Computed values

crystal & space group & method & magnetic moment [Bohr magnetons per atom] \\
\hline
LaO(ClO$_2$) & Pcca, orthorhombic & r²SCAN+rVV10 & 0.00 \\
BaLa2S4 & I-42d & r2SCAN & 0.00 \\
Y2Sc2Ge2C & I4/mmm & PBEsol & 0.00 \\
Li$_2$AlSn$_4$ & P4/mbm, tetragonal & r2SCAN & 0.00 \\